Calculated properties

* non-crystalline InGaZnO4 formed by cooling at 270 kelvin per picosecond, O atom (bonded to 1 In and 3 Zn; 3.17 Å from the defect) at an O vacancy holding one H (charge +1; as H on metal; the missing O was bonded to 2 In and 1 Ga; nearest metals Ga at 1.9 Å, In at 2.3 Å, In at 2.6 Å, Zn at 2.8 Å and In at 3.1 Å): r²SCAN (remark: not checked against measurements; a learned potential made the glass; without the cell's charged background, about 0.2 eV higher per unit of positive charge; with the core hole its sign may differ) initial-state ΔBE(O 1s) vs. the O mean in the defect-free film -0.06 eV, change in the atom's initial-state O 1s binding energy on introducing the defect 0.09 eV